Computed values

Calculations on gaseous PtCl2 (at 10 Pa with 100 Pa N₂ as the bath gas) with unimolecular rate theory on ωB97M(2)//PBE0-D3(BJ) (remark: the same calculation in ωB97M-V missed its lab check on main-group rates; spin-orbit coupling is treated only roughly; the program warned about an electronic state) yield a log10 of an upper bound on the total one-step unimolecular decomposition rate in s⁻¹ (100 °C) of -35.7, a log10 of an upper bound on the total one-step unimolecular decomposition rate in s⁻¹ (200 °C) of -25.9, a log10 of an upper bound on the total one-step unimolecular decomposition rate in s⁻¹ (300 °C) of -19.6 and a log10 of an upper bound on the total one-step unimolecular decomposition rate in s⁻¹ (400 °C) of -15.2. With r2SCAN+rVV10, we obtain for an isolated slab with 8 metal-atom layers built from bulk ferroelectric Pca21 ZrO₂ in the (011) orientation (polar axis along c, clean surfaces, labeled by the as-cut polarization) (remark: not checked against measurements; the film left that phase as it relaxed, and what it became depends on the search) a mean cation Bader charge in cation layer 1 (counted from the polarization's positive face) of 2.62 e, a mean cation Bader charge in cation layer 2 (counted from the polarization's positive face) of 2.64 e, a mean cation Bader charge in cation layer 3 (counted from the polarization's positive face) of 2.66 e, a mean cation Bader charge in cation layer 4 (counted from the polarization's positive face) of 2.67 e, a mean cation Bader charge in cation layer 5 (counted from the polarization's positive face) of 2.67 e and a mean cation Bader charge in cation layer 6 (counted from the polarization's positive face) of 2.66 e.